Calculated properties

At the r2SCAN+rVV10 level, SrCCl (P-3m1, trigonal) shows a calculated least direct gap of 1.72 eV.